First-principles data

Formula & Symmetry & Case & Method & Remark & top zone-centre optical mode [cm-1] \\
\hline
tetragonal CuIn$_{4}$Rh & I422 & - & MACE-MPA-0 (machine-learned potential) & without LO-TO splitting & 185 \\
rhombohedral AsBi$_{4}$Ga$_{3}$In$_{2}$ & R3m & on the lattice of In2Al3AsBi4 & MACE-MPA-0 (machine-learned potential) & without LO-TO splitting & 187 \\
monoclinic I$_{2}$MoO$_{2}$ & C2/c & at 2 GPa & r2SCAN+rVV10 & without LO-TO splitting & 831 \\
monoclinic Cl$_{6}$LiMn & C2/m & on the lattice of LiTcCl6 & r2SCAN+rVV10 & without LO-TO splitting & 373 \\
orthorhombic Ni$_{2}$Ti & Cmcm & +2% uniaxial strain along [010] & GGA-PBEsol & without LO-TO splitting & 281 \\
orthorhombic AgAu$_{2}$Zn & Cmmm & - & PET-OMAD-S (machine-learned potential) & without LO-TO splitting & 188 \\
orthorhombic Sc$_{2}$Se$_{3}$ & Immm & - & r²SCAN & without LO-TO splitting & 280 \\
ZrSc7As4 & I-42m & - & r²SCAN & without LO-TO splitting & 312 \\
tetragonal GeIn & P4/mmm & - & GGA-PBEsol & without LO-TO splitting & 134 \\
SrCaAuSb & F-43m & -0.75% uniaxial strain along [100] & HSE & without LO-TO splitting & 153 \\
rhombohedral CuIr & R$\bar{3}$m & - & PET-OMAD-S (machine-learned potential) & without LO-TO splitting & 251 \\
orthorhombic CoIn$_{3}$Ni$_{2}$ & Cmmm & - & GGA-PBEsol & without LO-TO splitting & 259 \\
cubic AlNbO$_{4}$ & F$\bar{4}$3m & - & HSE & without LO-TO splitting & 1059 \\
trigonal HfSeTe & P3m1 & at 1.5 GPa & r2SCAN+rVV10 & without LO-TO splitting & 209 \\
hexagonal CoPt$_{5}$ & P$\bar{6}$2m & - & HSE & doubtful: the run may have ended in a false, metastable or unconverged electronic or spin state; without LO-TO splitting & 290 \\
GaAl2P2As & Imm2 & - & GGA-PBEsol & without LO-TO splitting & 429 \\
LaBiSc2O6 & R3 & - & CAM-B3LYP+SOC & without LO-TO splitting & 695 \\
hexagonal LaSiZn & P6$_{3}$/mmc & - & r²SCAN & without LO-TO splitting & 325 \\
tetragonal AsGa$_{4}$P$_{2}$Sb & P$\bar{4}$2m & - & PET-OMAD-S (machine-learned potential) & without LO-TO splitting & 330 \\
cubic BO$_{4}$P & F$\bar{4}$3m & - & r²SCAN & without LO-TO splitting & 1314 \\
tetragonal AgCa$_{2}$NRh & P4/mmm & - & HSE & without LO-TO splitting & 759 \\
rhombohedral Al$_{2}$C$_{2}$Nb & R$\bar{3}$m & - & PET-OMAD-S (machine-learned potential) & without LO-TO splitting & 606 \\
rhombohedral Al$_{4}$Pt$_{2}$Ru & R$\bar{3}$m & -1% uniaxial strain along [0001] & r²SCAN & without LO-TO splitting & 373 \\
orthorhombic AlAs$_{2}$Ga$_{3}$Sb$_{2}$ & Cmm2 & - & GGA-PBEsol & without LO-TO splitting & 330 \\